B2GP-PLYP-D3(BJ)//ωB97X-D3(BJ) run on dissociative electron attachment to gas-phase FeO(OH)2 producing FeO(OH)⁻ and OH (remark: not checked against measurements; the double hybrid and the other functionals disagree; spin-contaminated) finished: thermochemical threshold at 0 K = -0.13 eV
CCSD(T)//ωB97X-D3(BJ) run on gas-phase reaction e + SnH2(OH) → SnH2⁺ + OH + 2e (dissociative ionization, cation as a weakly bound fragment complex) (remark: not checked against measurements) finished: thermochemical threshold at 0 K = 10.48 eV
PBE0-D3(BJ)//ωB97X-D3(BJ) run on the gas-phase dissociative ionization e⁻ + Nb(NtBu)H2 → Nb(NtBu)H + H⁺ + 2 e⁻ (remark: not checked against measurements) finished: thermochemical threshold at 0 K = 16.47 eV
CCSD(T)//ωB97X-D3(BJ) run on electron-impact production of Cl⁺ from gaseous IrCl with neutral Ir and 2 free electrons in the final state (remark: not checked against measurements) finished: thermochemical threshold at 0 K = 16.35 eV
B2GP-PLYP-D3(BJ)//ωB97X-D3(BJ) run on gas-phase dissociative electron attachment e⁻ + Hf(NEtMe)2 → Hf(NEtMe) + NEtMe⁻ (remark: not checked against measurements) finished: thermochemical threshold at 0 K = 3.38 eV
CCSD(T)//ωB97X-D3(BJ) run on the gas-phase dissociative ionization e⁻ + SeHF → SeH⁺ + F + 2 e⁻ (remark: not checked against measurements) finished: thermochemical threshold at 0 K = 13.02 eV
ωB97M-V//ωB97X-D3(BJ) run on the gas-phase dissociative electron attachment e⁻ + Ru(MeCp)H → Ru(MeCp) + H⁻ (remark: not checked against measurements) finished: thermochemical threshold at 0 K = 2.44 eV
r2SCAN-D4//ωB97X-D3(BJ) run on the gas-phase dissociative electron attachment e⁻ + CH2FCHF2 → CHF2CH2⁻ (as loosely held pieces) + F, parent molecule: 1,1,2-trifluoroethane (remark: not checked against measurements) finished: thermochemical threshold at 0 K = 2.90 eV
PBE0-D3(BJ)//ωB97X-D3(BJ) run on gas-phase dissociative ionization e⁻ + InBr3(NCMe) → InBr3⁺ + MeCN + 2 e⁻, NCMe: acetonitrile (remark: not checked against measurements) finished: thermochemical threshold at 0 K = 10.85 eV
r2SCAN-D4//ωB97X-D3(BJ) run on CuCl⁺ + OH + 2e⁻ channel in electron ionization of gas-phase CuCl(OH) (remark: not checked against measurements) finished: thermochemical threshold at 0 K = 12.87 eV
B2GP-PLYP-D3(BJ)//ωB97X-D3(BJ) run on gas-phase negative ion formation via e⁻ + WSCl2 → WCl2 + S⁻ (remark: not checked against measurements; a ground state's spin is unsure) finished: thermochemical threshold at 0 K = 3.76 eV
B2GP-PLYP-D3(BJ)//ωB97X-D3(BJ) run on gas-phase dissociative electron attachment e⁻ + GaCl2(NHtBu) → GaCl(NHtBu) + Cl⁻ (remark: not checked against measurements) finished: thermochemical threshold at 0 K = 0.80 eV
ωB97M-V//ωB97X-D3(BJ) run on the gas-phase dissociative electron attachment e⁻ + ReBr5 → ReBr4 + Br⁻ (remark: not checked against measurements) finished: thermochemical threshold at 0 K = -1.41 eV
B2GP-PLYP-D3(BJ)//ωB97X-D3(BJ) run on gas-phase ion-pair formation e⁻ + HfCl4(NCMe) → HfCl4⁻ + MeCN⁺ + e⁻, NCMe: acetonitrile (remark: not checked against measurements) finished: thermochemical threshold at 0 K = 11.80 eV
B2GP-PLYP-D3(BJ)//ωB97X-D3(BJ) run on OH⁺ + ReO2 + 2e⁻ fragmentation channel of gas-phase ReO2(OH) under electron impact (remark: not checked against measurements) finished: thermochemical threshold at 0 K = 18.28 eV
PBE0-D3(BJ)//ωB97X-D3(BJ) run on gas-phase ion-pair formation e⁻ + MgEtCl → MgEt⁺ + Cl⁻ + e⁻ (remark: not checked against measurements) finished: thermochemical threshold at 0 K = 7.71 eV
B2GP-PLYP-D3(BJ)//ωB97X-D3(BJ) run on gas-phase ion-pair formation e⁻ + tBuCl → tBu⁺ + Cl⁻ + e⁻, parent molecule: tert-butyl chloride (remark: not checked against measurements) finished: thermochemical threshold at 0 K = 6.71 eV
B2GP-PLYP-D3(BJ)//ωB97X-D3(BJ) run on gas-phase dissociative ionization e⁻ + MoO2(NMe2) → MoO2⁺ + NMe2 + 2 e⁻ (remark: not checked against measurements; spin-contaminated) finished: thermochemical threshold at 0 K = 12.62 eV
B2GP-PLYP-D3(BJ)//ωB97X-D3(BJ) run on gas-phase dissociative electron attachment e⁻ + HfCp(NMe2)2 → HfCp(NMe2)⁻ + NMe2 (remark: not checked against measurements; spin-contaminated) finished: thermochemical threshold at 0 K = 3.75 eV
ωB97M-V//ωB97X-D3(BJ) run on RhCl(CO)⁺ + CO + 2e⁻ channel in electron ionization of gas-phase RhCl(CO)2 (remark: not checked against measurements; unsure, as CCSD(T) disagrees) finished: thermochemical threshold at 0 K = 10.73 eV
B2GP-PLYP-D3(BJ)//ωB97X-D3(BJ) run on the gas-phase dissociative electron attachment e⁻ + SiHClI2 → SiHClI⁻ + I (remark: not checked against measurements) finished: thermochemical threshold at 0 K = 0.53 eV
B2GP-PLYP-D3(BJ)//ωB97X-D3(BJ) run on NH2⁺ + ZnF + 2e⁻ fragmentation channel of gas-phase ZnF(NH2) under electron impact (remark: not checked against measurements) finished: thermochemical threshold at 0 K = 14.55 eV
PBE0-D3(BJ)//ωB97X-D3(BJ) run on gas-phase electron-impact dissociative ionization e + OsO2Cl → OsOCl⁺ + O + 2e (remark: not checked against measurements; a ground state's spin is unsure) finished: thermochemical threshold at 0 K = 15.18 eV
ωB97M-V//ωB97X-D3(BJ) run on gas-phase electron-impact dissociative ionization e + SiFBrI2 → SiFI2⁺ + Br + 2e (remark: not checked against measurements) finished: thermochemical threshold at 0 K = 11.30 eV
ωB97M-V//ωB97X-D3(BJ) run on the gas-phase dissociative electron attachment e⁻ + tmeda → CH3NCH2CH2N(CH3)2 + CH3⁻, parent molecule: tetramethylethylenediamine (remark: not checked against measurements) finished: thermochemical threshold at 0 K = 3.20 eV
ωB97M-V//ωB97X-D3(BJ) run on gas-phase ion-pair formation e⁻ + C6H5Cl → Ph⁺ + Cl⁻ + e⁻, parent molecule: chlorobenzene (remark: not checked against measurements) finished: thermochemical threshold at 0 K = 8.70 eV
r2SCAN-D4//ωB97X-D3(BJ) run on the gas-phase ion-pair formation e⁻ + SiMe3(OiPr) → SiMe3⁺ + OiPr⁻ + e⁻ (remark: not checked against measurements) finished: thermochemical threshold at 0 K = 9.40 eV
PBE0-D3(BJ)//ωB97X-D3(BJ) run on dissociative electron attachment to gas-phase WF(OH) producing WF⁻ and OH (remark: not checked against measurements; a ground state's spin is unsure) finished: thermochemical threshold at 0 K = 4.01 eV
CCSD(T)//ωB97X-D3(BJ) run on the gas-phase dissociative ionization e⁻ + FeMe → Fe⁺ + CH3 + 2 e⁻ (remark: not checked against measurements; spin-contaminated; a ground state's spin is unsure) finished: thermochemical threshold at 0 K = 9.57 eV
B2GP-PLYP-D3(BJ)//ωB97X-D3(BJ) run on gas-phase dissociative electron attachment e⁻ + MgCpH → MgCp + H⁻ (remark: not checked against measurements) finished: thermochemical threshold at 0 K = 2.42 eV
PBE0-D3(BJ)//ωB97X-D3(BJ) run on dissociative electron attachment to gas-phase SiCl2(NiPr2) forming NiPr2⁻ and SiCl2 (remark: not checked against measurements) finished: thermochemical threshold at 0 K = 1.62 eV
r2SCAN-D4//ωB97X-D3(BJ) run on gas-phase dissociative electron attachment e⁻ + SbH2(NEtMe) → SbH2 + NEtMe⁻ (remark: not checked against measurements) finished: thermochemical threshold at 0 K = 1.26 eV